First-principles data

Crystal & Symmetry & Theory & C44 [GPa] & Poisson's ratio ν_H in the Hill approximation & Polycrystalline longitudinal elastic wave velocity v_l [km/s] & S-wave velocity of the polycrystalline material [km/s] & Elastic Debye temperature θ_D [K] \\
\hline
LuAgF4 & P4/mmm & PET-MAD-S 1.6 (machine-learned potential) & 29.51 & 0.305 & 4.552 & 2.409 & 335.5 \\